| compound | system | theory | remark | net spin on the atom (in its Voronoi cell) [electrons] |
|---|---|---|---|---|
| monoclinic HfO2 | aluminum at the hafnium position paired with silicon at the hafnium position, charge 0, spin 1/2, about C1 symmetry, nucleus: Hf with 7 O at 2.05 to 2.20 Å, 2.2 Å from the atom with the most spin | r2SCAN on HSE06 geometries | a lower, rearranged state exists | -0.010 |